MACE-MPA-0 (machine-learned potential) predicts that Cd2S4SeZn3 in No. 119 (remark: without LO-TO splitting) has an ω_max(Γ) of 299 cm⁻¹. SevenNet-0 (machine-learned potential) gives Al3FeMn2 in No. 123 (remark: without LO-TO splitting) an ω_max(Γ) of 297 cm⁻¹. PBEsol predicts that Mn2FeGe in F-43m (remark: doubtful; without LO-TO splitting) has an ω_max(Γ) of 298 cm⁻¹. PET-OMAD-S (machine-learned potential) gives CuRh4 in No. 166 (remark: without LO-TO splitting) an ω_max(Γ) of 251 cm⁻¹. PET-OMat-S (machine-learned potential) gives P2PdW in No. 194 (remark: without LO-TO splitting) an ω_max(Γ) of 358 cm⁻¹. MACE-MPA-0 (machine-learned potential) gives Cu2IrSc4Zn in No. 166 (remark: without LO-TO splitting) an ω_max(Γ) of 203 cm⁻¹. PBEsol gives Ga3Mn2 in No. 83 (remark: without LO-TO splitting) an ω_max(Γ) of 264 cm⁻¹. PBEsol gives Ba6IrPt in No. 148 (remark: without LO-TO splitting) an ω_max(Γ) of 121 cm⁻¹. PBEsol gives TaV5W6 in Immm (remark: without LO-TO splitting) an ω_max(Γ) of 306 cm⁻¹. PBEsol gives FeTa5 in No. 123 (remark: without LO-TO splitting) an ω_max(Γ) of 230 cm⁻¹. MACE-MPA-0 (machine-learned potential) predicts that Co8Ir in No. 139 (remark: without LO-TO splitting) has an ω_max(Γ) of 235 cm⁻¹. PET-MAD-S 1.6 (machine-learned potential) predicts that NV2Zn in No. 194 (remark: without LO-TO splitting) has an ω_max(Γ) of 610 cm⁻¹.